Crystal & Symmetry & Theory & Cell volume per atom [Å³/atom] \\
\hline
BeB2O4 & Pna21 & r2SCAN & 7 \\